Relaxed structures from a DFT study of the reaction RuCl4* → RuCl3* + Cl* on Al-terminated RuAl(100) precovered with 5.6 Cl per nm²

They can include metastable forms and reference structures, such as a clean host or a free molecule. Learned potentials proposed many of the starting structures, and made any amorphous part.

A slab (Al48Cl6Ru36), relaxed in rev-vdW-DF2 with the first 48 atoms held:
90
Lattice="10.7907 0 0 -4.1503 9.9606 0 0 0 25" pbc="T T F"
Al 0 0 6
Al 4.15 0.83 6
Al 8.3 1.66 6
Al 1.66 2.49 6
Al 5.81 3.32 6
Al -0.83 4.15 6
Al 3.32 4.98 6
Al 7.471 5.81 6
Al 0.83 6.64 6
Al 4.98 7.471 6
Al -1.66 8.3 6
Al 2.49 9.131 6
Ru 2.075 0.415 7.496
Ru 6.225 1.245 7.496
Ru -0.415 2.075 7.496
Ru 3.735 2.905 7.496
Ru 7.886 3.735 7.496
Ru 1.245 4.565 7.496
Ru 5.395 5.395 7.496
Ru -1.245 6.225 7.496
Ru 2.905 7.056 7.496
Ru 7.055 7.886 7.496
Ru 0.415 8.716 7.496
Ru 4.565 9.546 7.496
Al 0 0 8.993
Al 4.15 0.83 8.993
Al 8.3 1.66 8.993
Al 1.66 2.49 8.993
Al 5.81 3.32 8.993
Al -0.83 4.15 8.993
Al 3.32 4.98 8.993
Al 7.471 5.81 8.993
Al 0.83 6.64 8.993
Al 4.98 7.471 8.993
Al -1.66 8.3 8.993
Al 2.49 9.131 8.993
Ru 2.075 0.415 10.489
Ru 6.225 1.245 10.489
Ru -0.415 2.075 10.489
Ru 3.735 2.905 10.489
Ru 7.886 3.735 10.489
Ru 1.245 4.565 10.489
Ru 5.395 5.395 10.489
Ru -1.245 6.225 10.489
Ru 2.905 7.056 10.489
Ru 7.055 7.886 10.489
Ru 0.415 8.716 10.489
Ru 4.565 9.546 10.489
Al 0.007 0.001 11.981
Al 4.133 0.823 11.96
Al 8.304 1.655 11.995
Al 1.652 2.497 11.977
Al 5.82 3.341 11.979
Al -0.858 4.151 11.979
Al 3.321 4.986 11.987
Al 7.468 5.817 12.002
Al 0.833 6.643 11.965
Al 4.994 7.448 12
Al -1.672 8.297 11.998
Al 2.521 9.127 11.984
Ru 2.053 0.451 13.491
Ru 6.178 1.262 13.485
Ru 3.762 2.878 13.508
Ru 1.233 4.565 13.453
Ru 5.362 5.378 13.53
Ru 0.458 8.726 13.466
Ru 4.615 9.514 13.49
Ru -0.419 2.063 13.566
Ru 7.867 3.696 13.552
Ru -1.249 6.258 13.576
Ru 2.93 7.061 13.587
Ru 7.054 7.925 13.6
Al -0.841 4.148 14.782
Al 7.433 5.802 14.798
Al 0.849 6.644 14.773
Al 4.106 0.776 14.885
Al 8.246 1.566 14.899
Al 1.687 2.539 14.909
Al 3.279 4.918 14.913
Al -1.613 8.392 14.898
Al 2.552 9.189 14.885
Al 0.018 0.033 15.017
Al 5.808 3.34 14.999
Al 4.994 7.428 15.023
Cl 7.351 0.334 16.823
Cl 2.373 3.744 16.848
Cl -0.649 9.497 16.842
Cl 0.127 0.47 17.142
Cl 5.963 3.513 17.153
Cl 4.94 7.141 17.168
